GeSe$_2$ with an amorphous structure, reaction Se-Se + HCl → Se-Cl + H-Se of one molecule with one Se-Se bond, at one 2.35 Å bond picked as typical, with the attacked Se bonded to 1 Se and 1 Ge, and the leaving Se to 1 Se and 1 Ge at an angle of 99° to the bond by transition-state theory on r2SCAN+rVV10 (remark: not checked against measurements; a learned potential made the glass; other bonds change too; rough, as the saddle's unstable mode wasn't resolved; no tunnelling or back reaction) -> log10 of the prefactor in s⁻¹ (including the zero-point term, 900 °C) 12.0